According to DFT (PBEsol), FeAu8 (space group I4/mmm) has a ρ of 18.19 g cm⁻³, a mean nearest-neighbour (NN) spacing of 2.811 Å, a cell length a of 8.688 Å, a lattice constant c of 3.945 Å and a mean Fe-site bond distance (CN = 12) of 2.819 Å. According to DFT (r2SCAN), Mn2CrSiS6 (space group R3) has a ρ of 3.607 g cm⁻³, a mean nearest-neighbour (NN) spacing of 2.365 Å, a cell length a of 6.095 Å, a lattice constant c of 16.41 Å and a mean Si-site bond distance (CN = 6) of 2.341 Å. According to DFT (r2SCAN), Ca3ZnO (space group Pm-3m) (-2% biaxial strain in the (110) plane) has a ρ of 3.109 g cm⁻³, a mean nearest-neighbour (NN) spacing of 2.564 Å, a min. O–1NN distance of 2.354 Å, a largest O–ligand distance in the first coordination shell of 2.392 Å and a strain perpendicular to the (110) plane of 1.178 %. According to DFT (r2SCAN), cubic LaZr (space group Pm-3m, No. 221) has a ρ of 6.733 g cm⁻³, a mean nearest-neighbour (NN) spacing of 3.328 Å, a cell length a of 3.843 Å and a mean Zr-site bond distance (CN = 8) of 3.328 Å. According to DFT (r2SCAN), orthorhombic ReCr5 (space group Cmmm, No. 65) has a ρ of 10.38 g cm⁻³, a mean nearest-neighbour (NN) spacing of 2.444 Å, a cell length a of 4.079 Å, a b-axis length of 12.15 Å, a lattice constant c of 2.881 Å and a mean Re-site bond distance (CN = 8) of 2.515 Å. According to DFT (PBEsol), monoclinic Ba2UAu2S5 (space group C2/m, No. 12) has a ρ of 7.366 g cm⁻³, a mean nearest-neighbour (NN) spacing of 2.615 Å, a cell length a of 13.57 Å, a b-axis length of 4.120 Å, a lattice constant c of 9.639 Å and a ∠(a, c) of the conventional cell of 116.8 °. At the DFT (r2SCAN) level, triclinic Cd2Zn2Hg2S3Se3 (space group P1, No. 1) (P1 chemical order, 75% hetero-pairs) shows a ρ of 6.001 g cm⁻³, a mean nearest-neighbour (NN) spacing of 2.452 Å, a cell length a of 8.289 Å, a b-axis length of 8.339 Å and a lattice constant c of 9.210 Å. At the DFT (r2SCAN) level, hexagonal TaPt5 (space group P-62m, No. 189) shows a ρ of 20.56 g cm⁻³, a mean nearest-neighbour (NN) spacing of 2.794 Å, a cell length a of 4.867 Å, a lattice constant c of 4.552 Å and a mean Pt-site bond distance (CN = 12) of 2.802 Å. At the DFT (r2SCAN) level, orthorhombic Ag2SiTe3 (space group Imm2, No. 44) shows a ρ of 5.684 g cm⁻³, a mean nearest-neighbour (NN) spacing of 2.611 Å, a cell length a of 4.350 Å, a b-axis length of 13.09 Å, a lattice constant c of 6.430 Å and a mean Ag-site bond distance (CN = 4) of 2.775 Å. At the DFT (r2SCAN) level, tetragonal Ta5Se4 (space group I4/m, No. 87) shows a ρ of 12.15 g cm⁻³, a mean nearest-neighbour (NN) spacing of 2.633 Å, a cell length a of 9.926 Å, a lattice constant c of 3.385 Å and an average distance from the Ta site to its first coordination shell of 2.765 Å. At the DFT (r2SCAN) level, orthorhombic Ca3CdO4 (space group Pmmm, No. 47) shows a ρ of 4.501 g cm⁻³, a mean nearest-neighbour (NN) spacing of 2.382 Å, a cell length a of 3.392 Å, a b-axis length of 4.789 Å, a lattice constant c of 6.737 Å and a mean Ca-site bond distance (CN = 6) of 2.390 Å. According to DFT (PBEsol), MgTe (space group F-43m) (+0.5% biaxial strain in the (110) plane) has a ρ of 3.757 g cm⁻³, a mean nearest-neighbour (NN) spacing of 2.792 Å, a min. Te–1NN distance of 2.792 Å, a largest Te–ligand distance in the first coordination shell of 2.796 Å and a strain perpendicular to the (110) plane of -0.482 %. As measured, unstrained MgTe (wurtzite, P63mc) has a density of 3.85 g/cm³. According to DFT (r2SCAN), Ga7P6Sb (space group Cm) has a ρ of 4.436 g cm⁻³, a mean nearest-neighbour (NN) spacing of 2.374 Å, a cell length a of 12.99 Å, a b-axis length of 3.921 Å, a lattice constant c of 11.75 Å and a ∠(a, c) of the conventional cell of 95.72 °. At the DFT (r2SCAN) level, Mo2Co3 (space group R-3m) shows a ρ of 9.382 g cm⁻³, a mean nearest-neighbour (NN) spacing of 2.528 Å, a cell length a of 4.208 Å, a lattice constant c of 12.76 Å and a mean Mo-site bond distance (CN = 8) of 2.586 Å. At the DFT (r2SCAN) level, orthorhombic NbAs (niobium monoarsenide) (space group Pnma, No. 62) shows a ρ of 7.715 g cm⁻³, a mean nearest-neighbour (NN) spacing of 2.573 Å, a cell length a of 6.298 Å, a b-axis length of 3.538 Å, a lattice constant c of 6.484 Å and a mean Nb-site bond distance (CN = 6) of 2.674 Å. In the lab, NbAs (tetragonal, I41md) shows a density of 7.93 g/cm³. According to DFT (PBEsol), tetragonal Au2SiSTe2 (space group I4mm, No. 107) has a ρ of 8.778 g cm⁻³, a mean nearest-neighbour (NN) spacing of 2.551 Å, a cell length a of 3.832 Å, a lattice constant c of 18.27 Å and an average distance from the Au site to its first coordination shell of 2.773 Å.